DFT results

| compound | space group | method | result |
|---|---|---|---|
| dibismuth tetroxide (BiO2) | C2/c, monoclinic | r²SCAN | average static dielectric constant 26.1; average polar optical phonon energy ħω_po 50 meV; average phonon energy 37 meV |
| ZnAlCrS4 | Imma, orthorhombic | r²SCAN | net spin moment 0.0 μ_B/atom |